the α-V2O5(1 0 0) surface (3.5 Å thick) was studied in HSEsol, where its ionisation energy equals 8.86 eV. Within HSE06, the orthorhombic Sr2CeO4(1 0 0) surface (space group Pbam) (6.1 Å thick) is found to have an ionisation energy of 5.50 eV. Within HISS, the tetragonal Ga2SiS(1 1 0) surface (space group I-42d) (7.8 Å thick) is found to have an ionisation energy of 5.79 eV. Within r2SCAN, the (100) surface of BaCuSF (space group P4/nmm) (4.0 Å film) is found to have an ionisation energy of 3.57 eV. Within PBEsol+D3(BJ), the monoclinic AgZnGaSe3(0 1 0) surface (space group Cm) (8.0 Å thick) is found to have an ionisation energy of 5.65 eV. Within HISS, a sheet of Hf2SnSSe5 (space group Cm) (2 layers) is found to have an ionisation energy of 6.79 eV. the monoclinic Ca2W2N5(1 1 0) surface (space group C2/m) (14.0 Å thick) was studied in PBEsol, where its ionisation energy equals 1.94 eV. the orthorhombic CaO2(0 0 1) surface (space group Immm) (9.1 Å thick) was studied in HSE06, where its ionisation energy equals 4.84 eV. A Bi substitutional on Se (3-fold site) in a sheet of SbSe2 (1 out of 48) was studied in r2SCAN (remark: doubtful), where its ionisation energy equals 5.06 eV. The (001) surface of CaPbO3 (space group Pnma) (8.5 Å film) was studied in HISS, where its ionisation energy equals 7.22 eV. The (110) surface of BaCaZnAs2 (space group Cmc21) (12.5 Å film) was studied in PBEsol, where its ionisation energy equals 2.90 eV. Within PBEsol, the orthorhombic BeZnTe2(0 1 0) surface (space group Pna2_1) (12.4 Å thick) is found to have an ionisation energy of 5.28 eV. the cubic Sr2AuSb(1 1 0) surface (space group Fm-3m) (5.5 Å thick) was studied in r2SCAN, where its ionisation energy equals 3.17 eV. the rhombohedral KN3(11-20) surface (space group R-3m) (8.3 Å thick) was studied in r²SCAN+rVV10, where its ionisation energy equals 5.09 eV. A freestanding sheet of trigonal Nb3SBr7 (space group P3m1) (2L) was studied in TASK (remark: doubtful), where its ionisation energy equals 6.16 eV. Within r²SCAN+D3(BJ)-ATM, the tetragonal KAg2VO4(1 0 0) surface (space group I-42m) (5.8 Å thick) is found to have an ionisation energy of 5.49 eV.